Simulation summary

We ran r2SCAN+D3(BJ) on ZnN2F2 (space group C2/m) and found that its static dielectric constant κ is 4.
When cubic LaAlF$_6$ (space group Fm$\bar{3}$m) is calculated with r²SCAN, the static dielectric constant κ is 6.
We ran PBEsol on monoclinic BaSiP$_2$O$_8$ (space group C2/m) (at 3 GPa) and found that its static dielectric constant κ is 8.
When KBaSF (space group P4/nmm) is calculated with r²SCAN, the static dielectric constant κ is 14.
We ran r2SCAN+D3(BJ) on trigonal Mg$_2$GeO$_4$ (space group P$\bar{3}$m1) and found that its static dielectric constant κ is 8.
We ran PBEsol on monoclinic MgV$_2$O$_6$ (space group C2/m) (remark: doubtful: this method may have relaxed the cell to another structure than the given one) and found that its static dielectric constant κ is 12.
When triclinic GaPSSe$_3$ (space group P1) (+1.5% equibiaxial strain in (001)) is calculated with PBEsol, the static dielectric constant κ is 10.
When monoclinic RbHS (space group P2$_1$/m) (-1.5% equibiaxial strain in (010)) is calculated with r²SCAN, the static dielectric constant κ is 6.
We ran PBEsol on InAu2AsS4 (space group P1) and found that its static dielectric constant κ is 14.
When Zn2PN3 (space group Cmc21) (+2% uniaxial strain along [100], other dimensions held) is calculated with r²SCAN, the static dielectric constant κ is 11.
When ZnAlBTe4 (space group I-4) is calculated with PBEsol, the static dielectric constant κ is 11.
When Cs2K2OIBr (space group I4mm) is calculated with r²SCAN, the static dielectric constant κ is 7.